We ran r2SCAN+rVV10 on Sr2ZnGe2OS6 (space group P-421m) and found that its crystallographic density Dx is 3.62 g/cm3, its formation energy ΔEcp relative to the most competing phases is -41 meV atom⁻¹ and its atomization energy per atom is 4.36 eV per atom. Experimentally, it has a density of 3.56 g/cm³ (tetragonal, calculated from X-ray cell).
When the (10-14) surface plane of FeZnLa2O6 (space group No. 148) is calculated with r²SCAN, the surface energy γ is 0.81 J m-2.
We ran r2SCAN, from the optical spectrum on Zn3Cu7Li2 (space group No. 69) and found that its plasma frequency of the Drude term is 7.87 eV.
When SnMgCu2Te4 (space group No. 121) is calculated with the study of doping limits (r2SCAN+rVV10, against HSE06's band edges), the p-type Fermi level limit above Ev is -0.02 eV and the n-type doping limit below the CBM is 0.50 eV.